At the vdW-DF3-opt2 level, the (10-10) surface of Zr2RuGa3 (P63/mmc) (4.5 Å film) shows a work function φ of 3.74 eV.

According to r2SCAN+rVV10, In₅Al₃As₆Sb₂ (No. 1) has a calculated largest gap near EF of 0.626 eV and a calculated energy gap between occupied and unoccupied states of 0.626 eV.

According to WC, lead at the magnesium position (Pb_{Mg}) in Mg-Pd-Sn compound Mg₂Pd₃Sn₃ (No. 193) (1 out of 8) has an electronic DOS in a window of about ±0.4 eV centered on the Fermi energy of 0.349 states/eV per atom.

At the OFR2 level, a neutral rhodium antisite on the copper site (Rh_{Cu}) (next to 8 Cu, 2 Pd and 2 Rh) in Rh-Pd-Cu compound RhPdCu₆ (No. 123) (32-atom supercell, referenced to the pure elements) (remark: doubtful: it includes the strain energy of another functional's geometry) shows a formation energy of 0.37 eV.